Simulation summary

rSCAN gives dittmarite-type KH₂MnPO₅ (remark: not the ground state) a magnetic moment of 0.50 μB/atom.
GAM gives Ni₈Sb in I4/mmm a magnetic moment of 0.29 μB/atom.
r2SCAN predicts that the (11-20) facet of TiV₂NiSi₂ in R-3m (5.5 Å thick) (remark: doubtful) has a magnetic moment of 0.54 μB/atom.
LDA gives YU3Bi4 in Pm-3m a magnetic moment of 0.98 μB/atom.
r2SCAN+SOC predicts that the (1 1 0) facet of Sc₂CrF₈ in C2/m (5.1 Å thick) has a magnetic moment of 0.36 μB/atom.
PBEsol+U predicts that the (11-20) surface of PdNiF6 in R-3 (4.9 Å film) has a magnetic moment of 0.25 μB/atom.
HSE06 predicts that CuO₂Br in R-3m has a magnetic moment of 0.41 μB/atom.
AM05 gives YMoO₄ in I4₁/amd a magnetic moment of 0.16 μB/atom.
PBEsol predicts that Mn₈CoNi₃Al₄ in P-43m (remark: doubtful) has a magnetic moment of 0.40 μB/atom.
PBEsol gives the (0001) surface of FeCo4 in R-3m (8.0 Å film) a magnetic moment of 1.98 μB/atom.
PBEsol gives Mn6GeSi in Pm-3 a magnetic moment of 0.46 μB/atom.
r2SCAN gives the (11-20) surface of Ru2CoNi in R-3m (7.8 Å film) a magnetic moment of 0.97 μB/atom.
PBEsol+U predicts that LaPrLi₂In₁₀ in I4/mmm (remark: doubtful: the run may have ended in a false, metastable or unconverged electronic or spin state) has a magnetic moment of 0.19 μB/atom.
HSE06 predicts that a (001) film of CaRuO3 (about 8 Å thick, with S for the outermost O) has a magnetic moment of 0.27 μB/atom.
HSEsol gives the (1 0 0) facet of ScCo₄Sb₂ in P4₂/mnm (10.9 Å thick) a magnetic moment of 1.01 μB/atom.
PBEsol gives the (1 1 0) facet of NbMnFeAl in F-43m (6.2 Å thick) a magnetic moment of 0.57 μB/atom.